formula  symmetry  case  theory  remark  result
Al5CoNi2Ru2  P4/mmm  -  PBEsol  without LO-TO splitting  highest phonon wavenumber at q = 0 (without LO–TO splitting) 402 cm⁻¹
sodium iodate (NaIO3)  Pnma  (100) surface, 6.4-Å-thick slab  LDA  -  CBM depth below vacuum 3.33 eV
AgAu2 (001)  I4/mmm  18.4-Å-thick slab  EAM (force field)  -  surface energy 1.33 J/m2
Cd5S2Te3  Imm2  (100) surface, 4.4 Å film  LDA  -  ionization energy 5.84 eV